Formula	System	Functional	Remark	Result
an N vacancy with added 2 H near the interface of Al2O3 on GaN(0001)	1.5 Å into the GaN from interface 1, the Ga face, (0001), of GaN against Al2O3	TASK	one site in one model; the same calculation in HSE06 missed its lab check	transition level above valence band of GaN (+1/-1) 2.44 eV
V_N near the SiO2/GaN interface on the polar faces of GaN	distance from interface 1 1.3 Å, within GaN, (0001) Ga-face in contact with SiO2	DFT (r2SCAN)	one site in one model; a metastable level in HSE06; the defect moves or rebonds away from this site; includes a wider rearrangement of the stack; an unsure charge correction; the same calculation in HSE06 missed its lab check	transition level above valence band of GaN (+3/+2) 2.10 eV